We ran GGA-PBEsol on Pd10NbTa in C2/m, No. 12 and found that its bulk modulus is 215 GPa. When Al7Mo in P2/m, No. 10 is calculated with EAM (force field), the bulk modulus is 68 GPa. We ran HISS on HgCd3SeTe3 in R3m, No. 160 and found that its bulk modulus is 46 GPa. When RhPt in R-3m, No. 166 is calculated with GGA-PBEsol, the bulk modulus is 293 GPa. We ran PET-MAD-S 1.6+D3(BJ) (machine-learned potential) on AuCs3Cl2 in I4/mmm, No. 139 and found that its bulk modulus is 14 GPa. When ZnAt2 in P-3m1 is calculated with PET-MAD-S 1.6+D3(BJ) (machine-learned potential), the bulk modulus is 24 GPa. We ran GGA-PBEsol on Pt5Ru in C2/m, No. 12 and found that its bulk modulus is 298 GPa. We ran GGA-PBEsol on Hg3ZnSe4 in Cm, No. 8 and found that its bulk modulus is 52 GPa.